We ran DFT-PBEsol on neutral B_i in Mg8In (I4/mmm) (27 atoms/cell) and found that its average DOS within approximately ±0.4 eV of the Fermi level is 0.371 states/eV per atom.
We ran PBEsol+D3(BJ) on the (100) surface of K2MgH4 (I4/mmm) (10.0 Å film) and found that its IP is 3.6 eV.
We ran rev-vdW-DF2 on ordered In0.75Ga0.25Se (Pm) and found that its formation energy from the elements is -0.5 eV per atom.
When Ca6AgGa5 (Cmmm) is calculated with HSE12s, the average DOS within approximately ±0.4 eV of the Fermi level is 0.401 states/eV per atom.